- calcium magnesium fluoride CaMg2F6 (#162): HSE06 calculated band gap E_g 9.61 eV